Calculated properties

| compound | case | theory | remark | result |
|---|---|---|---|---|
| Li_Hf in a-Hf41Si11N48 | mean value over the sites sampled | r²SCAN | not checked against measurements; a learned potential made the glass; sites were chosen for an easy hop of the host's atom | impurity–vacancy binding energy with a neighboring V_Hf (positive values mean attraction) -0.69 eV; hopping barrier to a neighbouring vacant Hf site 0.21 eV; activation energy of the vacancy hop relative to that of Hf itself (difference in barriers minus vacancy binding) -1.11 eV |
| Ru_Hf in a-Hf41Si11N48 | mean value over the sites sampled | r²SCAN | not checked against measurements; a learned potential made the glass; some hops don't start from their lowest state; sites were chosen for an easy hop of the host's atom | impurity–vacancy binding energy with a neighboring V_Hf (positive values mean attraction) -0.76 eV |
| Sb on Hf's site in amorphous Hf41Si11N48 | mean over sites | PBEsol on r2SCAN geometries | not checked against measurements; a learned potential made the glass; some hops differ from the host atom's; only 2 sites gave a value; sites were chosen for an easy hop of the host's atom | impurity–vacancy binding energy with a neighboring V_Hf (positive values mean attraction) -0.58 eV; activation energy of the vacancy hop relative to that of Hf itself (difference in barriers minus vacancy binding) -0.30 eV |